Simulation summary

Cs$_{2}$PdC$_{2}$ (#164) by HSE06 → theoretical bandgap 2.59 eV
Cd$_{2}$ZnTe$_{3}$ (#9) by HSEsol → theoretical bandgap 1.70 eV
NaLaMgWO6 (C2/m) by HSE06 → theoretical bandgap 4.68 eV
ScMgSbTe (#186) by r2SCAN+rVV10 → theoretical bandgap 0.40 eV
Hf$_{2}$(CN$_{2}$)N$_{2}$ (#164) by DD-RSH-CAM with spin-orbit coupling → theoretical bandgap 3.98 eV
LaCO (#12) by r2SCAN+rVV10 → theoretical bandgap 3.29 eV
Ag$_{2}$TeI$_{4}$ (#12) by r2SCAN+rVV10 → theoretical bandgap 0.86 eV
TaGe (#198) by r²SCAN → theoretical bandgap 0.00 eV
NbV3O8 (Cm) by HSE06 → theoretical bandgap 2.37 eV
Nb$_{2}$PS$_{10}$ (#18) by DD-r2SCANH with spin-orbit coupling → theoretical bandgap 2.94 eV
GaSiAs (#44) by r2SCAN+rVV10 → theoretical bandgap 1.13 eV
CaLaMgTaO$_{6}$ (#4) by HSE06 → theoretical bandgap 6.07 eV